{"compound": "the reaction HCHO* → HCO* + H* on Ru(0001) precovered with 2.9 tmm per nm²", "system": "1.02 nm² cell, tmm: trimethylenemethane", "method": "optB88-vdW//rev-vdW-DF2", "remark": "the same calculation in rev-vdW-DF2 missed its lab check on clean surfaces' barriers; any barrier to entering the layer is left out", "energy of the transition state relative to the gas-phase reactant [eV]": -0.75}
{"compound": "reaction Cu(Me-amd)* → Cu* + Me-amd* on Al-terminated θ-CuAl2(001) precovered with 6.2 C2H5 per nm²", "system": "1.46 nm² cell, Me-amd: N,N'-dimethylacetamidinate", "method": "r2SCAN+rVV10//rev-vdW-DF2", "remark": "the same calculation in rev-vdW-DF2 missed its lab check on clean surfaces' barriers; the layer has a lower arrangement that the search missed; the barrier may be far too high, as the path may not begin at the reactant's lowest pose; the saddle has no imaginary mode on a rigid slab; the surface itself rearranges", "energy of the transition state relative to the gas-phase reactant [eV]": -2.89}
{"compound": "H loss from SiH3Cl* to give SiH2Cl* and H* on the Si-terminated (112) facet of tetragonal-phase MoSi2 already carrying 8.1 Cl adatoms per nm²", "system": "1.24 nm² surface supercell", "method": "RPBE//rev-vdW-DF2", "remark": "the layer has a lower arrangement that the search missed; the surface itself rearranges; the layer rearranges into a higher form than its reference, and a lower one may exist; may include a further rebuilding of the surface", "energy of the transition state relative to the gas-phase reactant [eV]": 2.62, "energy of the transition state less that on the clean surface, both relative to the gas [eV]": 2.14}
{"compound": "the reaction CH3OH* → CH2OH* + H* on Ir(111) precovered with 7.8 Cl per nm²", "system": "1.03 nm² cell", "method": "RPBE//rev-vdW-DF2", "remark": "the barrier may be too high, as the path starts above the reactants' lowest state; the layer rearranges into a higher form than its reference, and a lower one may exist; the search may have missed a lower arrangement of the layer", "energy of the transition state relative to the gas-phase reactant [eV]": 1.48, "energy of the transition state less that on the clean surface, both relative to the gas [eV]": 0.77}
{"compound": "reaction chd* → cyclo[CH2CHCHCHCHCH]* + H* on Rh(111) precovered with 1.9 acac per nm²", "system": "1.57 nm² cell, acac: acetylacetonate, chd: 1,3-cyclohexadiene", "method": "rev-vdW-DF2", "remark": "this method missed its lab check on clean surfaces' barriers; any barrier to entering the layer is left out", "energy of the transition state relative to the gas-phase reactant [eV]": -1.89}
{"compound": "H2O2* dissociation to OOH* + H* on PF3/Mo(110) with 3.6 PF3 species/nm²", "system": "1.12 nm² surface supercell", "method": "RPBE//rev-vdW-DF2", "remark": "only an estimate, as no saddle converged; a reactant or product has no intact minimum", "energy of the transition state relative to the gas-phase reactant [eV]": -0.24}
{"compound": "reaction Co(tmeda)Cl2* → Co(CH3N(CH3)CH2CHN(CH3)CH3)Cl2* + H* on Si-terminated CoSi2(111) precovered with 16.1 Si per nm²", "system": "1.49 nm² cell, tmeda: tetramethylethylenediamine", "method": "RPBE//rev-vdW-DF2", "remark": "only an estimate, as no saddle converged; a reactant or product has no intact minimum", "energy of the transition state relative to the gas-phase reactant [eV]": 0.87}
{"compound": "WCl5–Cl bond-breaking step WCl6* → WCl5* + Cl* on Si-terminated t-WSi2(112) with 4.8 CH3 nm⁻² preadsorbed", "system": "1.24 nm² surface supercell", "method": "optB88-vdW//rev-vdW-DF2", "remark": "the same calculation in rev-vdW-DF2 missed its lab check on clean surfaces' barriers; the barrier may be too high, as the path starts above the reactants' lowest state; the layer rearranges into a higher form than its reference, and a lower one may exist; any barrier to entering the layer is left out", "energy of the transition state relative to the gas-phase reactant [eV]": -0.53}